Calculated properties

- low-density a-InGaZnO₄ (ρ = 4.75 g/cm³), O atom (bonded to 1 Ga and 2 Zn; 3.92 Å from the defect) at interstitial H (charge -1; as H on metal; nearest metals Zn at 1.7 Å, In at 1.8 Å, Zn at 2.9 Å, In at 3.2 Å and Ga at 3.3 Å): LAK on r2SCAN geometries (remark: such values missed their lab check; a learned potential made the glass; usually not the lowest form at this charge) quadrupole coupling C_Q of ¹⁷O 4.69 MHz